First-principles data

With HSE06, we obtain for BaSCl (C2/m, monoclinic) an electron effective mass of 0.71 m_0.
With PBEsol, we obtain for Al2SiSe (R-3m) a density of states within about 0.2 eV of the Fermi energy of 0.316 states/eV per atom and an average band velocity magnitude at EF of 8.939 10⁵ m/s.
Calculations on Hf3Ta5 (P4/mmm, tetragonal) with PET-OMAD-S (machine-learned potential) yield a volume of 19 Å³/atom.
Calculations on MgLaIrGe2 (I-4m2) with HSE06 yield a calculated bandgap of 0.0 eV.